According to PBEsol, Ge1 S2 Sr1 (R$\bar{3}$m) has a bulk elastic modulus of 62 GPa.

According to PET-OMat-S (machine-learned potential), Cu1 Na1 S1 (P$\bar{6}$m2) has a bulk elastic modulus of 52 GPa.

At the LDA level, Ca3 Se4 Sn1 (Pm$\bar{3}$m) shows a bulk elastic modulus of 57 GPa.

At the PBEsol level, Ba1 Cl6 K1 Rb1 Sr1 (R3) shows a bulk elastic modulus of 20 GPa.